formula, space group, method, remark, result
rhombohedral Rb3VO3S, "R3c, no. 161", r2SCAN+rVV10, -, CBM effective mass 7.40 m_e
monoclinic CuPtS4, "C2/c, no. 15", r2SCAN+rVV10, -, C46 -1.9 GPa
anti-ThCr2Si2-type Dy2BiO2, -, r2SCAN, -, nearest-neighbour Dy–O distance 2.22 angstrom; nearest-neighbour Dy–Bi distance 3.54 angstrom
monoclinic PrEr3S6, "P21/m, no. 11", r2SCAN, 4f levels left out, "theoretical smallest direct band-gap energy E_g,dir 1.31 eV"
hexagonal Li3Ca2YbPb3, "P-6m2, no. 187", r2SCAN, -, nearest-neighbour Li–Pb distance 2.83 angstrom; nearest-neighbour Li–Ca distance 3.22 angstrom; nearest-neighbour Yb–Pb distance 3.27 angstrom
cubic La2RuAg, "Fm-3m, no. 225", r2SCAN, -, unscreened Drude plasma frequency ħω_p 4.52 eV; lowest plasmon energy 10.24 eV; negative of the ratio of the real to the imaginary part of the permittivity at 633 nm 0.03; solar energy absorption of an opaque layer 42 %; visible light transmittance of a 10 nm film 22 %; average interband contribution to Im(ε) in the 800–2500 nm range 29
tetragonal Hf3RhZn2, "P4/mmm, no. 123", r2SCAN, -, real part of the dielectric constant at a wavelength of 633 nm -4.7; imaginary relative permittivity (2nk) at 633 nm 26
monoclinic Pd2Pt3Zn2, "C2/m, no. 12", r2SCAN, -, resistivity–mean free path product along the worst axis 15.5 ×10⁻¹⁶ Ω m²
monoclinic Li2In2Se3S, "C2, no. 5", r2SCAN+rVV10 shifted to the HSE06 gap, -, long-wavelength refractive index 2.30; ε_∞ 5.29; optical constant n at 589 nm 2.45; long-wavelength birefringence 0.014; Δn at 589 nm 0.017; lowest photon energy with direct absorption coefficient α_dir ≥ 1 μm⁻¹ 2.80 eV
triclinic U4RuPt, "P1, no. 1", r2SCAN, -, mean Bader effective charge Q_B of U 0.64 e; mean Bader effective charge Q_B of Ru -1.04 e; mean Bader effective charge Q_B of Pt -1.52 e
monoclinic CsTl3Se2, "C2/m, no. 12", r2SCAN+rVV10, -, energy separation ΔE to the next valence band 0.14 eV
orthorhombic PbCuScSe3, "Cmcm, no. 63", r2SCAN, -, electron effective mass along a 0.50 m_e; electron effective mass along b 0.63 m_e; effective electron mass in the c direction 0.97 m_e